With RPBE ΔSCF on r2SCAN+rVV10 geometries, we obtain for a surface W atom (bonded to 10 W, and to C of the adsorbate; level with the adsorbate-free surface's top heavy atom; one of 2 alike) beside the adsorbed product of the step AlMe3 → AlMe2* + Me* on bare W(110) surface (coverage 0.88 × 10¹⁴ cm⁻²) (remark: its lab check passed, but had no case like this; the product may have lower forms) an EB(W 4f7/2) (EF = 0, calibrated to one experimental line) of 31.21 eV and an EB(W 4f7/2) − EB(substrate W 4f7/2) of -0.18 eV.